an O vacancy in amorphous In-Zn oxide (In:Zn = 5:1), 174-atom sample no. 7, Fermi level at the conduction band minimum, against ½O2 by HISS (remark: a learned potential made the glass; not checked against measurements; corrected for the glass's own relaxation) -> minimum formation energy among the sites for charge +2 1.93 eV